DFT results

Task: estimate the r²SCAN result for La2Zn3Cd (space group P-6m2).
Answer: enthalpy of formation -0.36 eV/atom

Task: estimate the rev-vdW-DF2 result for MgHfCuZn (space group #216).
Answer: enthalpy of formation -0.17 eV/atom

Task: estimate the PBEsol+D3(BJ) result for SrAgAuAl3 (space group #194) (remark: doubtful: it includes the strain energy of another functional's geometry).
Answer: enthalpy of formation -0.41 eV/atom

Task: estimate the LDA result for Pd3CuAu2In6 (space group #148) (remark: doubtful: it includes the strain energy of another functional's geometry).
Answer: enthalpy of formation -0.29 eV/atom

Q: What does r²SCAN give for HfAu5Al4 (space group #123)?
A: The enthalpy of formation is -0.33 eV/atom.

Task: estimate the LDA result for Cs2CaI3Cl (space group Immm) (remark: doubtful: it includes the strain energy of another functional's geometry).
Answer: enthalpy of formation -2.02 eV/atom

Q: What does PET-OMat-S (machine-learned potential) give for TaNbGe (space group #107)?
A: The enthalpy of formation is -0.20 eV/atom.

Q: What does r²SCAN give for K2NaIrF6 (space group #225)?
A: The enthalpy of formation is -2.54 eV/atom.

Task: estimate the PBEsol result for Ga3AlAs3Sb (space group #160).
Answer: enthalpy of formation -0.26 eV/atom

Q: What does PET-OMat-S (machine-learned potential) give for Na3Sr2CaAsSb2 (space group #38)?
A: The enthalpy of formation is -0.82 eV/atom.

Task: estimate the SevenNet-l3i5 (machine-learned potential) result for Ba3CaS4 (space group #65).
Answer: enthalpy of formation -2.06 eV/atom

Task: estimate the r²SCAN result for Ti5CrSe6 (space group #162) (remark: doubtful: it relaxed to a cell whose proportions differ from the given one's by over 8%).
Answer: enthalpy of formation -1.14 eV/atom

Q: What does PET-OMat-S (machine-learned potential) give for Zn7S4Te3 (space group #160)?
A: The enthalpy of formation is -0.60 eV/atom.

Q: What does r2SCAN+rVV10 give for VCu3 (space group #225)?
A: The enthalpy of formation is 0.16 eV/atom.

Q: What does LDA give for Mg3TiAg4 (space group #123)?
A: The enthalpy of formation is -0.16 eV/atom.

Task: estimate the r2SCAN-L result for Sn3SiGe4 (space group #160).
Answer: enthalpy of formation 0.11 eV/atom

Task: estimate the HSE06 result for Cs6Au2I3Br (space group #5).
Answer: enthalpy of formation -1.29 eV/atom

Task: estimate the PET-OMAD-S (machine-learned potential) result for NbW2Mo3 (space group Amm2).
Answer: enthalpy of formation -0.03 eV/atom

Q: What does MACE-MPA-0 (machine-learned potential) give for SrMg2Zr2O7 (space group #44)?
A: The enthalpy of formation is -3.16 eV/atom.

Task: estimate the HSE06 result for Ag2Sn (space group #15) (remark: doubtful: it includes the strain energy of another functional's geometry).
Answer: enthalpy of formation 0.03 eV/atom

Q: What does LDA give for Ga4PN2Sb (space group #6)?
A: The enthalpy of formation is -0.27 eV/atom.

Task: estimate the PBEsol result for BaZnO2 (space group #63).
Answer: enthalpy of formation -2.09 eV/atom

Task: estimate the LDA result for Zn4STe3 (space group #160).
Answer: enthalpy of formation -0.50 eV/atom

Task: estimate the SOGGA result for Ti3Zn2Ga (space group #65).
Answer: enthalpy of formation -0.35 eV/atom

Q: What does RPA@r2SCAN give for KClF2 (space group #166)?
A: The enthalpy of formation is -1.74 eV/atom.

Q: What does r²SCAN give for FrTl2NbSe4 (space group I-42m)?
A: The enthalpy of formation is -0.91 eV/atom.

Task: estimate the MACE-MPA-0 (machine-learned potential) result for Cs4TlBr5 (space group I4).
Answer: enthalpy of formation -1.74 eV/atom

Q: What does rev-vdW-DF2 give for HfZr3I8 (space group #160) (remark: doubtful: it includes the strain energy of another functional's geometry)?
A: The enthalpy of formation is -1.13 eV/atom.

Task: estimate the LDA result for NaSrAs (space group #216).
Answer: enthalpy of formation -0.87 eV/atom

Task: estimate the MS2 result for Ca4H7F (space group #215).
Answer: enthalpy of formation -1.06 eV/atom

Task: estimate the PET-MAD-S 1.6 (machine-learned potential) result for Cd4ZnS2Te3 (space group #160).
Answer: enthalpy of formation -0.64 eV/atom

Q: What does HSE06+D3(BJ) give for InSnS3 (space group #162)?
A: The enthalpy of formation is -0.55 eV/atom.